compound & symmetry & functional & result \\
\hline
monoclinic CoRuP$_2$ & #11 & r2SCAN & elastic constant C$_{44}$ 111 GPa; elastic constant C$_{55}$ 110 GPa; elastic constant C$_{66}$ 99.7 GPa; elastic constant C$_{15}$ -8.4 GPa; elastic constant C$_{25}$ -18.6 GPa; elastic constant C$_{35}$ 8.9 GPa \\
tetragonal CaLaRh$_2$N$_2$ & #115 & r2SCAN & real part of the relative permittivity at 633 nm 1.8; optical dielectric constant (imaginary part, 633 nm) 12 \\
V3Mo(PO4)6 & P1 & r²SCAN+U & Mo-site V$_{zz}$ -13.3 ×10²¹ V/m²; EFG asymmetry parameter η at the Mo site 0.27; magnitude of e²qQ/h at the Mo site 7.08 MHz; highest-frequency Mo NQR line 2.09 MHz \\
monoclinic Ba$_7$Pt$_5$ & #12 & r2SCAN & ΔE$_f$ -0.77 eV/atom \\
CaTlH & P4/nmm & r2SCAN & number of 6s electrons per thallium atom in filled states 1.6; occupied Tl 6s band centre relative to E$_F$ -6.18 eV; number of 6p electrons per thallium atom in filled states 2.1; occupied Tl 6p band centre relative to E$_F$ -2.22 eV; number of 1s electrons per hydrogen atom in filled states 1.6; occupied H 1s band centre relative to E$_F$ -4.24 eV \\
tetragonal SrLaCo$_2$Si$_2$ & #99 & r2SCAN & mean atomic volume 22.3 Å³ per atom \\
(H3O)FeMo2O8·2H2O & P1 & r²SCAN+U+rVV10 & mean atomic volume 10.3 Å³ per atom \\
triclinic AgCo$_2$F$_6$ & #2 & r²SCAN+U & B$_0$ 77 GPa \\
monoclinic AlICl$_6$ & #4 & r²SCAN+rVV10 & number of 3p electrons per aluminum atom in filled states 1.5; number of 5p electrons per iodine atom in filled states 3.9; number of 3p electrons per chlorine atom in filled states 5.4; occupied Cl 3p band center relative to the valence band maximum -2.04 eV \\
tetragonal Zn$_2$AsAt & #122 & r²SCAN+rVV10 & number of 6p electrons per astatine atom in filled states 5.5; occupied At 6p band center relative to the valence band maximum -2.75 eV \\
PtCuGa2 & P-1 & r2SCAN & number of 4p electrons per gallium atom in filled states 2.2; occupied Ga 4p band centre relative to E$_F$ -4.14 eV \\
monoclinic Eu$_3$Ga$_2$ & #15 & r2SCAN & B$_0$ 34 GPa \\
hexagonal Ba$_3$SrNb$_2$O$_9$ & #194 & r2SCAN & calculated derivative of the smallest direct gap with respect to ln V 0.20 eV; B 88.7 GPa \\
tetragonal HfRhIrAl & #119 & r2SCAN & dip position in the reflection spectrum 410 nm; reflectance at the local minimum of the reflection spectrum 39 % \\
tetragonal Y$_2$Pt$_3$CuAl$_4$ & #115 & r2SCAN & average volume of yttrium atoms by Bader partitioning 15.6 Å^3; average volume of platinum atoms by Bader partitioning 33.6 Å^3; average volume of copper atoms by Bader partitioning 18.8 Å^3; average volume of aluminum atoms by Bader partitioning 7.5 Å^3 \\
CdI2-type GeI2 & P-3m1 & r²SCAN+rVV10 shifted to the HSE06 gap & RI (long-wavelength limit) 2.79; ε$_∞$ 7.81; real part of the complex refractive index at 589 nm 3.12; optical anisotropy Δn in the long-wavelength limit 0.140; Δn at 589 nm 0.232; optical absorption edge at 1 μm⁻¹ (direct transitions only) 2.78 eV \\
orthorhombic PdCu$_5$Zn$_6$ & #65 & r2SCAN & R at λ = 450 nm 41 %; R at λ = 550 nm 83 %; R at λ = 633 nm 93 %; R at λ = 650 nm 94 % \\
triclinic C$_{30}$H$_{30}$Gd$_2$N$_2$O$_{16}$ & #2 & r²SCAN+rVV10 shifted to the HSE06 gap & RI (long-wavelength limit) 1.72; ε$_∞$ 2.95; real part of the complex refractive index at 589 nm 1.76; optical anisotropy Δn in the long-wavelength limit 0.057; Δn at 589 nm 0.064; Abbe no. 25 \\
monoclinic Sr$_2$EuPtO$_6$ & #14 & r2SCAN & average net Bader charge per Sr atom 1.62 e; average net Bader charge per Eu atom 2.02 e; average net Bader charge per Pt atom 1.80 e; average net Bader charge per O atom -1.18 e \\
trigonal Mg$_2$HfPt$_3$ & #164 & r2SCAN & worst-axis ρ$_{0λ}$ 11.3 ×10⁻¹⁶ Ω m² \\
monoclinic SbP$_4$O$_{12}$ & #4 & r2SCAN & effective mass of electrons 5.00 m₀ \\
monoclinic CaMgAmNbO$_6$ & #7 & r2SCAN & effective DOS N$_v$ (T = 300 K) 1e+20 per cm³; energy separation to the next valence band of the same spin 0.11 eV; energy separation between the spin-up and spin-down valence-band maxima 2.17 eV \\
AlB2-type tantalum diboride & #191 & r2SCAN & worst-axis ρ$_{0λ}$ 5.85 ×10⁻¹⁶ Ω m² \\
monoclinic Cu$_3$Ag$_2$Al$_2$ & #12 & r2SCAN & average net Bader charge per Cu atom -0.49 e; average net Bader charge per Ag atom -0.56 e; average net Bader charge per Al atom 1.30 e \\